Task: estimate the r²SCAN+rVV10 result for the reaction [C4H9S]* + SiH3(NSi2H6) → NSi2H6* + [C4H9S]SiH3 at a full inhibitor layer of butanethiol (bound by BuSH → C4H9S* + ½ H2; 5.6 per nm²), less one molecule per cell, on bare TiN(100) (1.78 nm² cell) (remark: an unconfirmed saddle; other bonds change too; the reference layer relaxed to a lower form).
Answer: transition-state Bader charge of the reacting Ti atom 1.93 e, transition-state Bader charge of the reacting S atom -0.64 e, transition-state Bader charge of the reacting Si atom 2.81 e and transition-state Bader charge of the reacting N atom -2.35 e